compound & space group & system & functional & strain energy [meV per atom] & mean in-plane stress (negative in compression) [GPa] \\
\hline
K$_{3}$TaO$_{8}$ & I$\bar{4}$2m & biaxially strained by -1.5% in the (001) plane & r2SCAN+D3(BJ)-ATM & 2.604 & -1.942 \\